DFT results

Within HSEsol, 1T-vanadium diselenide (at 1.5 gigapascals) is found to have a largest local spin magnetic moment μ_spin of 1.392 μ_B.

Within PBEsol, Sc3SiCP2N (Pm) is found to have an average volume per atom of 15.3 Å^3/atom.

WOBr2I2 (P-1, No. 2) (P-1 ordering, 71% unlike pairs) was studied in r²SCAN+rVV10, where its mass density equals 5.853 g/cc, its mean nearest-neighbour (NN) spacing equals 2.352 Å, its a equals 7.013 Å, its b-axis length equals 7.015 Å and its unit-cell edge length c equals 7.565 Å.

Within PBEsol, RuCo6Ni2 (Immm, No. 71) (remark: doubtful: two programs disagree under PBEsol) is found to have an average volume per atom of 10.8 Å^3/atom.

Within TPSS, Ta2IrAl3 (P6_3/mmc, No. 194) (remark: doubtful: it includes the strain energy of another functional's geometry) is found to have an E_f of -0.58 eV per atom.

Within PBEsol+DMFT, BaYMn4P4 (P4/mmm, No. 123) is found to have a largest persistent d-electron local moment in the paramagnet of 1.181 μ_B, a maximum short-time (τ = 0) d-shell moment of 2.211 μ_B and a mass enhancement factor of 2.648.

ZrWGe (P4/nmm, No. 129) was studied in r2SCAN, where its mass density equals 10.84 g/cc, its mean nearest-neighbour (NN) spacing equals 2.729 Å, its a equals 3.814 Å, its unit-cell edge length c equals 7.321 Å and its average distance from the W site to its 8 nearest neighbors equals 2.706 Å.

Within HSE06, Sc3TiO (Pm-3m, No. 221) (remark: not the ground state; doubtful: differences from other cells or methods may come from unequal k-meshes, smearings or other settings) is found to have a largest local spin magnetic moment μ_spin of 1.839 μ_B.

NbVO5 (Cc) was studied in PET-OMAD-S (machine-learned potential), where its bulk elastic modulus equals 105 GPa.

Within SevenNet-0 (machine-learned potential), FeTi2Ge2 (P4/mbm, No. 127) is found to have an E_f of -0.56 eV per atom.

Within r2SCAN, CdAlF5 (Immm, No. 71) is found to have an E_f of -3.27 eV per atom.

Gd2Ni8SnGe (Immm) was studied in HSE06, where its computed band gap Eg equals 0.00 eV.

Within SOGGA, ordered Pd2In0.5Ga2.5 (Cm, No. 8) is found to have an E_f of -0.55 eV per atom.

BaCu4As2 (R-3m, No. 166) (biaxially strained by +0.8% in the (0001) plane) was studied in r2SCAN, where its (0001) out-of-plane strain equals -0.477 %.

Fe3Co (Immm, No. 71) ((010) plane strained biaxially by +4.5%, remaining dimensions unchanged) was studied in PBEsol, where its density of states within about 0.2 eV of the Fermi energy equals 0.494 states/eV per atom, its mean Fermi velocity ⟨vF⟩ equals 4.479 10⁵ m/s, its spin polarization near EF equals -27.79 %, its largest local spin magnetic moment μ_spin equals 2.742 μ_B, its strain-induced change in total energy equals 60.87 meV/atom and its mean biaxial stress (tension positive) equals 17.48 GPa.

Within SevenNet-0 (machine-learned potential), barium hexafluoroiridate(IV) (BaIrF6) (R-3m, No. 166) is found to have a VRH shear modulus G of 11.91 GPa, a Young's modulus (Voigt–Reuss–Hill average) of 32.94 GPa, an elastic modulus C11 of 57.49 GPa, an elastic modulus C12 of 43.88 GPa, an elastic modulus C13 of 31.89 GPa and an elastic modulus C33 of 93.65 GPa.